| compound | space group | case | method | result |
|---|---|---|---|---|
| Cl₂HgIK | P2₁/m | - | r2SCAN+rVV10 | energy above hull (E_hull) 58 meV/atom; cohesive energy per atom 2.38 eV per atom; volumetric mass density 4.24 g/cm3; formation energy with SOC -1.225 eV per atom |
| Cu2GeTe2S | Imm2 | - | r²SCAN | mean atomic volume 23.8 Å3/atom |
| HfO₇Si₂Sr | P2₁/c | - | r²SCAN | 44 component of the elastic stiffness tensor in Voigt notation 98.6 GPa; 55 component of the elastic stiffness tensor in Voigt notation 43.8 GPa; 66 component of the elastic stiffness tensor in Voigt notation 58.4 GPa; 15 component of the elastic stiffness tensor in Voigt notation -10.5 GPa; 25 component of the elastic stiffness tensor in Voigt notation -5.1 GPa; 35 component of the elastic stiffness tensor in Voigt notation 2.7 GPa |
| BaCs₂F₇Na₂ | C2/m | - | r²SCAN | formation energy from the elements -2.98 eV per atom |
| H₃Li₄O₁₆P₄V₂ | P1 | - | r2SCAN+U | total magnetic moment per atom 0.17 Bohr magnetons per atom |
| FeO₆Si₂ | C2/c | - | r2SCAN+U+rVV10 | B0 49 GPa |
| Mo₃Ti₂V | Cmmm | - | r²SCAN | real part of the dielectric constant at a wavelength of 633 nm -0.71; imaginary part of the dielectric function at 633 nm 23 |
| BaF₈Hg₂ | C2 | - | r²SCAN | electron effective mass along the b axis 13 m_e |
| Pt₅WZn₄ | P4/mmm | - | r²SCAN | number of 5d electrons per tungsten atom in filled states 4.9; occupied W 5d band center relative to the Fermi level -3.30 eV; number of 5d electrons per platinum atom in filled states 9.2; occupied Pt 5d band center relative to the Fermi level -3.72 eV; number of 3d electrons per zinc atom in filled states 10; occupied Zn 3d band center relative to the Fermi level -7.48 eV |
| Na2Y3AgSe6 | C2/m | - | r2SCAN+rVV10 shifted to the HSE06 gap | refractive index in the long-wavelength limit 2.46; clamped-ion dielectric permittivity ε(∞) 6.04; index of refraction at 589 nm 2.63; long-wavelength birefringence 0.092; Δn at 589 nm 0.125; Abbe number 11 |
| Al₁₁CaPd | C2/m | - | r²SCAN | DOS(EF) 0.36 per eV per atom |
| CrK₂S₄Sc | P2/m | - | r²SCAN | average Bader charge of K 0.79 e; average Bader charge of Sc 1.89 e; average Bader charge of Cr 1.44 e; average Bader charge of S -1.23 e |
| CN₃O₄Sc₈ | R-3m | - | r²SCAN | interband imaginary permittivity ε″ at 0.5 eV 1.7; interband imaginary permittivity ε″ at 0.75 eV 0.64; interband imaginary permittivity ε″ at 1 eV 0.41; interband imaginary permittivity ε″ at 1.25 eV 0.86; interband imaginary permittivity ε″ at 1.5 eV 1.1; interband imaginary permittivity ε″ at 2 eV 0.77 |
| Mg2Zr3NiIr2Al | Amm2 | 193Ir Mössbauer spectrum | r²SCAN | δIS (Ir, rel. to Ir metal) 2.12 mm/s |
| NbNi₄V | C2/m | - | r²SCAN | formation energy from the elements -0.21 eV per atom |
| AuRuTa | I4mm | - | r²SCAN | interband imaginary permittivity ε″ at 3 eV 28; interband imaginary permittivity ε″ at 5 eV 11 |
| AuCuNi | C2/m | - | r²SCAN | smallest nickel–nickel separation d_min 2.48 Å; smallest copper–copper separation d_min 2.53 Å; minimum Ni–Au interatomic distance 2.64 Å |
| CaNiRhAs2 | I-4m2 | - | r²SCAN | DOS(EF) 0.75 per eV per atom |
| Hf2Pd | Fd-3m | - | r²SCAN | plasma energy ħω_p 1.83 eV; vF,rms 1.49 ×10⁵ m/s; resistivity–mean free path product (ρλ) 24.3 ×10⁻¹⁶ Ω m² |
| BiAu5S4 | P-1 | - | r²SCAN | energy above hull (E_hull) 98 meV/atom; cohesive energy per atom 3.21 eV per atom; volumetric mass density 9.31 g/cm3; formation energy with SOC -0.054 eV per atom |
| CuMgO₂ | P2₁/m | - | r²SCAN | 11 component of the elastic stiffness tensor in Voigt notation 247 GPa; 12 component of the elastic stiffness tensor in Voigt notation 82.8 GPa; 13 component of the elastic stiffness tensor in Voigt notation 88.9 GPa; 22 component of the elastic stiffness tensor in Voigt notation 411 GPa; 23 component of the elastic stiffness tensor in Voigt notation 94.7 GPa; 33 component of the elastic stiffness tensor in Voigt notation 215 GPa |
| IrNbTa₂ | Fm-3m | - | r²SCAN | average Bader charge of Ta 0.96 e; average Bader charge of Nb 0.14 e; average Bader charge of Ir -2.05 e |
| C₃₄H₂₆Co₂N₈O₁₀ | P-1 | - | HSE06 | computed VBM–CBM gap 3.93 eV |
| Co2RhSe4 | P-1 | - | r²SCAN | formation energy from the elements -0.36 eV per atom |